Calculated properties

Calculations on monoclinic Ti3GeTe8 (space group No. 3) with optB86b-vdW (remark: doubtful: it includes the strain energy of another functional's geometry) yield a ΔH_mix relative to GeTe2 (Pbcn) and TiTe2 (Pbcn) of 21.91 meV/atom.